DFT-r2SCAN gives monoclinic Zr2Rh2Ge [C2/c] an electrons per atom (filled shells, Ge 4p) of 3.0 and a band centre from the Fermi level (filled shells, Ge 4p) of -3.52 eV.
DFT-r2SCAN gives orthorhombic EuZnGeS4 [Fddd] an electrons per atom (filled shells, Eu 5d) of 1.3, an electrons per atom (filled shells, Eu 4f) of 6.8, a band centre from the Fermi level (filled shells, Eu 4f) of -0.21 eV, an electrons per atom (filled shells, Zn 3d) of 10, a band centre from the Fermi level (filled shells, Zn 3d) of -7.42 eV and an electrons per atom (filled shells, Ge 4s) of 1.2.
DFT-r2SCAN gives Zn3Al2 [R-3m] a mean Bader charge (Zn) of -0.12 e and a mean Bader charge (Al) of 0.17 e.
r2SCAN+U gives NaLi2Co(CO3)(PO4) [P21] a computed band gap of 3.72 eV.